Computed values

| Compound | Symmetry | Theory | Result |
|---|---|---|---|
| Sr$_{2}$CaTaO$_{6}$ | C2/m | DFT-r2SCAN | average volume of strontium atoms by Bader partitioning 17.2 Å3; average volume of calcium atoms by Bader partitioning 11.1 Å3; average volume of tantalum atoms by Bader partitioning 8.8 Å3; average volume of oxygen atoms by Bader partitioning 15.0 Å3 |
| FeNi$_{14}$Si | P4/mmm | DFT-r2SCAN | average volume of iron atoms by Bader partitioning 9.9 Å3; average volume of nickel atoms by Bader partitioning 10.6 Å3; average volume of silicon atoms by Bader partitioning 11.0 Å3 |
| B2 MgTl | - | DFT-r2SCAN | average volume of magnesium atoms by Bader partitioning 8.6 Å3; average volume of thallium atoms by Bader partitioning 39.2 Å3 |
| TiOS | P21/m | r2SCAN+rVV10 | average volume of titanium atoms by Bader partitioning 7.9 Å3; average volume of oxygen atoms by Bader partitioning 13.8 Å3; average volume of sulfur atoms by Bader partitioning 27.6 Å3 |